Computed values

Task: estimate the LDA result for Bi_Si (next to 5 Ir and 4 Ta) in TaIrSi (space group P21/m) (1 in every 12 substituted) (remark: doubtful: it includes the strain energy of another functional's geometry).
Answer: substitutional energy 5.02 eV

Task: estimate the PBEsol result for Ag_Mg in Mg4LaY (space group F-43m) (1 in every 32 substituted).
Answer: substitutional energy -0.38 eV